InB$_5$AsSb$_5$ (space group P3m1) by DFT-PBEsol -> density of states within about 0.4 eV of the Fermi energy 0.112 states/eV per atom
Ga$_5$Ir$_2$ (space group C2/c) by OFR2 -> density of states within about 0.4 eV of the Fermi energy 0.184 states/eV per atom
La8As2Te4SeS (space group C2/m) by DFT-PBEsol -> mean atomic volume 29.8 Å3/atom
C$_{10}$H$_2$CuF$_{12}$O$_4$ (space group P$\bar{1}$), pressure: 2 GPa by rVV10 -> highest spin moment of any atom 0.592 Bohr magnetons